CuAgIn2Se2Te2 in P1, +1.5% [010]/[100] shear strain; PBEsol+D3; elastic strain energy 0.431 meV per atom; stress in shear 0.322 GPa
HfZr2SiC4 in P3m1; PBEsol; atomic volume 14.5 Å³/atom
TaRhAgCu in F-43m; WC; formation energy 0.09 eV/atom
Ni2CuAl in Fmmm; LAK; near-Fermi-level density of states (DOS, window half-width ≈ 0.4 eV) 0.377 states/eV per atom
Sr2RhGa in R3m; vdW-DF-cx; formation energy -0.48 eV/atom
In4As3Bi in P-43m; PET-OMAD-S (machine-learned potential); bulk modulus 46 GPa
AlPOTe3 in P1; LDA; me* 0.61 m₀
SrGeCl in R-3m; r2SCAN+rVV10; atomic volume 27.6 Å³/atom
Y3Si2 in R-3m; rVV10; atomic volume 28.5 Å³/atom
Na2SrPbI6 in R3; TASK; me* 1.93 m₀
MgIn2GeN4 in I-42m; PBEsol; theoretical Eg (direct) 0.851 eV
HgZn5S4Te2 in Cm; HSE06; atomic volume 23.8 Å³/atom
ordered Nb3Te0.5Se0.5 in Pm-3; HSE12s+SOC; atomic volume 17.3 Å³/atom
YCoBN in P4/nmm; PBEsol+DMFT; largest long-lived d-shell local moment in the paramagnetic state 0.122 μ_B; largest unscreened (instantaneous) d-shell local moment 1.421 μ_B; effective mass enhancement 1.346
NiV2O6 in C2/m; r2SCAN (remark: doubtful: it relaxed to a cell whose proportions differ from the given one's by over 8%); formation energy -2.23 eV/atom
Ca2ReNi2 in C2/m; r2SCAN; transverse sound velocity vt of the polycrystalline aggregate 2.459 km s⁻¹; Debye temperature derived from elastic moduli 306.3 K
Hf2MoN3 in Immm; LDA (remark: doubtful: it includes the strain energy of another functional's geometry); formation energy -1.68 eV/atom
AuAg in Pmmn; HSE06; atomic volume 17.6 Å³/atom
ScTe2 in C2/m; PBEsol; cell parameter a 7.070 angstrom; unit-cell edge length b 13.52 angstrom; length of lattice vector c 3.898 angstrom; density 6.406 g/cc; mean nearest-neighbor separation 2.897 angstrom; avg. distance from Te to its 4 NNs 2.998 angstrom
Y2RhNi in P4/mmm; r2SCAN; c33 159.1 GPa; c44 36.40 GPa; Voigt-Reuss-Hill Poisson ratio ν_VRH 0.337; vL (polycrystal) 4.569 km s⁻¹; transverse sound velocity vt of the polycrystalline aggregate 2.268 km s⁻¹; Debye temperature derived from elastic moduli 281.2 K
MnZnSi in I4/mmm; r2SCAN (remark: without LO-TO splitting); highest-frequency Γ mode without LO–TO splitting 448 cm⁻¹
Ni3In in Pm-3m; HSE12; magnetic moment per atom 0.37 μ_B/atom
MgZrO3 in Imma; HSE06; theoretical energy band gap 4.78 eV
RbAlSe2 in R-3m; r2SCAN; atomic volume 25.2 Å³/atom